Within rev-vdW-DF2, Ir(hfac)(CO)2 adsorbed on Ir(111) precovered with 5.6 CO per nm² (1.61 nm² cell, hfac: hexafluoroacetylacetonate) (remark: this method missed its lab check on clean surfaces) is found to have an adsorbate binding energy (negative = attractive) of -1.51 eV and a change in adsorbate binding energy from the clean surface (positive = weakened, negative = strengthened) of 1.33 eV.

Vanadium (V, which isn't a vacancy) on Si's site next to interstitial F in 4H-SiC [P63mc] (4H polytype, charge -1, spin 1/2, on the hexagonal site of Si, about Cs symmetry, nucleus: Si with 4 C at 1.84 to 1.89 Å, 3.11 Å from the atom with the most spin, mean of 2 alike) was studied in HSE (remark: a mean over unlike nuclei or directions; the isotropic part lacks core polarization), where its isotropic hyperfine interaction with the ²⁹Si nucleus equals -16.8 MHz and its anisotropic ²⁹Si hyperfine constant b (A∥ = a + 2b) equals -1.00 MHz.

Within detailed balance with unit sticking on RPBE//rev-vdW-DF2, adsorbed NiI2 on Ni–Si-terminated NiSi(010) (lattice constants ordered b < a < c) (remark: the same calculation in rev-vdW-DF2 missed its lab check on binding energies) is found to have a log10(k_des/s⁻¹) at 200 °C of -13.5, a log10(k_des/s⁻¹) at 300 °C of -8.1 and a log10(k_des/s⁻¹) at 400 °C of -4.4.

Within r2SCAN with HSE06 band edges, substitutional Sb on the Al site in ordered Ga0.875Al0.125As [#216] (ordered phase of the alloy) (remark: a further charge may be stable) is found to have a max. stable charge state q of 2 e and a lowest value of q among the stable charge states of 0.00 e.

The reaction Zn-O + H2O → Zn-OH + H-O of one molecule with one Zn-O bond in a-ZnSnO3 (mean value for 3 representative bonds) was studied in rev-vdW-DF2 on r2SCAN+rVV10 geometries (remark: the same calculation in r2SCAN+rVV10 missed its lab check on reaction energies; a learned potential made the glass; the search is unsure in glasses with a metal; the search may have missed a lower form; at some sites the energy may include a settling of the glass), where its overall reaction energy from the free gas molecule and guest-free glass to the product (negative if downhill) equals 1.21 eV.

an adatom of S on free-standing monolayer InSe was studied in r2SCAN+rVV10 + spin-orbit coupling (remark: the same atoms are lower as another defect; such values missed their lab check), where its (+/0) donor level above the valence band equals -0.21 eV, its (+/0) donor level below the conduction band equals 2.26 eV, its defect level ε(+1/0) with respect to the vacuum level equals -6.45 eV, its (0/-) acceptor level above the valence band equals 2.40 eV, its (0/-) acceptor level below the conduction band equals -0.36 eV and its defect level ε(0/-1) with respect to the vacuum level equals -3.84 eV.

Within DD-RSH-CAM, As on Al's site in Ga3AlP4 [P-43m] (an ordered alloy) (remark: a charge may not be stable) is found to have a lowest value of q among the stable charge states of -1 e.

Within TASK on r2SCAN geometries, C-doped AlN (P63mc, 1.39% of Al sites substituted, 6.7×10²⁰ cm⁻³) (neutral dopant superlattice, lattice fixed at the undoped r2SCAN value, C_s site, without SOC) (remark: not checked against measurements; another form is close in energy, and other methods may prefer it) is found to have an energy shift on doping of the lowest component of the split valence band maximum in the minority-spin channel of -0.218 eV, a share of the valence-band-edge spectral weight in its lowest-energy split component (minority spin) of 14 %, a minority-spin VB edge shift (doped − undoped), second-lowest split level of 0.058 eV and a spectral weight of the 2nd-lowest sublevel of the split VB edge for minority spin of 78 %.

gaseous V(NEtMe)3 (name: tris(ethylmethylamido)vanadium) was studied in G0W0@ωB97X-D3(BJ)//ωB97X-D3(BJ) (remark: not checked against measurements), where its electron binding energy of occupied level 7, numbered downward from the highest with degenerate levels taken together equals 8.4 eV, its electron binding energy of occupied level 8, numbered downward from the highest with degenerate levels taken together equals 10.6 eV, its electron binding energy of occupied level 9, numbered downward from the highest with degenerate levels taken together equals 10.8 eV, its electron binding energy of occupied level 10, numbered downward from the highest with degenerate levels taken together equals 11.1 eV, its electron binding energy of occupied level 11, numbered downward from the highest with degenerate levels taken together equals 11.2 eV and its electron binding energy of occupied level 12, numbered downward from the highest with degenerate levels taken together equals 12.3 eV.

Within r2SCAN with HSE06 band edges, substitutional Ce on the Al site in ordered Ga0.125Al0.875N [#8] (alloy with ordered site occupancy, 4b crystallographic site with 4 adjacent nitrogen atoms, 1.89 Å away on average) (remark: not checked against measurements) is found to have a no-phonon line energy for hole trapping by the defect in charge state 0 of 2.96 eV, a Franck-Condon shift d_FC for capture of a hole by a center of charge 0 of 0.54 eV, a ⟨ħω⟩ (h⁺ capture, initial q = 0) of 83 meV, a Huang–Rhys factor (lower bound) for hole capture in the 0 charge state of 6.5, a classical hole capture barrier (q = 0) of 2.70 eV and an emission linewidth at 300 K for hole capture by the 0 charge state of 0.52 eV.

Within HSE, substitutional Mn on the Zr site in ordered PbZr0.5Ti0.5O3 [#160] is found to have a nearest-neighbour Mn–O distance, charge state +3 of 1.81 Å, a displacement of Mn from the lattice site in charge state +3 of 0.27 Å, a nearest-neighbour Mn–O distance, charge state 0 of 1.83 Å, a displacement of Mn from the lattice site in charge state 0 of 0.21 Å, a nearest-neighbour Mn–O distance, charge state -1 of 1.89 Å and a displacement of Mn from the lattice site in charge state -1 of 0.19 Å.

An O atom (bonded to 4 La at 2.30 to 3.02 Å; 2.8 Å from the defect's centre; 3.0 Å into the amorphous La2O3 from the interface) at an O vacancy (charge 0; 3.5 Å into the amorphous La2O3 from the interface) in a stack of amorphous La2O3 on amorphous HfO2 was studied in r2SCAN ΔSCF on HSE06 geometries (remark: atoms' shifts narrowly missed their lab check; one small model of the interface; includes a wider rearrangement of the stack; atoms move off their sites; the atoms were relaxed in a higher electronic state), where its O 1s core-level shift relative to the same atom in the defect-free structure equals -0.26 eV.

Within r2SCAN+rVV10, a single Al adatom on Pt(100) is found to have an adatom–Pt bond length (shortest) at the lowest-barrier diffusion transition state of 2.32 Å, a saddle-point height over the outermost atom of the clean surface, lowest-energy hopping path of 1.85 Å, a Bader charge at the saddle point of the lowest-barrier hop of 1.42 e and an adatom spin moment magnitude (Hirshfeld) at the lowest-barrier hopping saddle point of 0.00 μ_B.

A complex of substitutional Zn on the Sn site and substitutional Ta on the Sn site in tetragonal rutile tin dioxide (charge 0, spin 1/2, about Cs symmetry, nucleus: Ta with 6 O at 1.86 to 2.09 Å, part of the defect, 4.92 Å from the atom with the most spin) was studied in HSE (remark: transition-metal guests' couplings missed their lab check; the PAW potential made test molecules' isotropic parts too large; the isotropic part lacks core polarization; in a test radical the isotropic part was over 25% off the all-electron value), where its ¹⁸¹Ta isotropic hyperfine constant a equals 0.04 MHz.

Fe on Al's site in InAlP2 [P-4m2] was studied in HSE, where its nearest-neighbour Fe–P distance, charge state 0 equals 2.38 Å, its displacement of Fe from the lattice site in charge state 0 equals 0.01 Å, its nearest-neighbour Fe–P distance, charge state -1 equals 2.40 Å and its displacement of Fe from the lattice site in charge state -1 equals 0.00 Å.

the transition structure for formation of Mo(CH3)2Cl3 and Al(CH3)2Cl via gas-phase ligand exchange of Mo(CH3)Cl4 with Al(CH3)3 (2S+1 = 2, step 2 of a 2-step path) was studied in ωB97X-D3(BJ), where its imag. freq. (abs. value) equals 41 1/cm, its Hirshfeld group charge Q of the atoms originating from the first reactant equals -0.11 e and its spin density summed over the first reactant's atoms equals 1.01.